formula  case  method  remark  peak cross-section of the O K-edge absorption (1st of 2 peaks) [Mb]  peak cross-section of the O K-edge absorption (2nd of 2 peaks) [Mb]
amorphous InGaZnO4  O atom (neighbours Ga at 1.88 Å (which has 4 O), Ga at 1.95 Å (5 O), Zn at 2.03 Å (4 O), In at 2.14 Å (5 O)), defect-free, quenched sample 8, 1 eV broadening, energy scale calibrated to ZnO's measured peak  LAK with a full core hole on r²SCAN geometries  not checked against measurements; a learned potential made the glass  1.29  0.46